First-principles data

BLYP predicts that the point defect V_Sr[0] (14-fold site) in Sr3CaZn2 [P4/mmm] (24-atom supercell) has an electronic DOS in a window of about ±0.4 eV centered on the Fermi energy of 0.905 states/eV per atom.
DFT (PBEsol) gives the point defect V_Sr[0] in SrIrRh2Ga4 [R-3m] (32-atom supercell) an electronic DOS in a window of about ±0.4 eV centered on the Fermi energy of 0.380 states/eV per atom.
r2SCAN meta-GGA gives Hf3Ti2C2N3 [Imm2] an electronic DOS in a window of about ±0.4 eV centered on the Fermi energy of 0.296 states/eV per atom.
HSE06 hybrid DFT gives Ti4Nb4Rh [I4/mmm] an electronic DOS in a window of about ±0.4 eV centered on the Fermi energy of 1.059 states/eV per atom.